Simulation summary

(100) VCrFe surface (space group P4/nmm), 7.1 Å film | PBEsol (remark: doubtful) | electronic density of states near the Fermi level (within about 0.2 eV): 0.992 states/eV per atom | spin polarisation near the Fermi level: -15.20 % | highest spin magnetic moment among all atomic sites: 2.501 Bohr magnetons
W3VS7Te (space group P3m1) | HSE06+D3(BJ) | electronic density of states near the Fermi level (within about 0.4 eV): 0.042 states/eV per atom | spin polarisation near the Fermi level: -34.42 % | highest spin magnetic moment among all atomic sites: 1.022 Bohr magnetons
Hf6NiSe2 (space group P31m), neutral hafnium vacancy (11-fold site), 27-atom cell, from the pure elements | r2SCAN+rVV10 (remark: doubtful: it includes the strain energy of another functional's geometry) | formation energy: 1.72 eV
Heusler TiCo2Al, germanium at the aluminum position, 1 in 8 | PBEsol | electronic density of states near the Fermi level (within about 0.4 eV): 0.572 states/eV per atom | spin polarisation near the Fermi level: 37.24 % | net spin magnetization integrated over the cell: 8.824 Bohr magnetons | highest spin magnetic moment among all atomic sites: 0.676 Bohr magnetons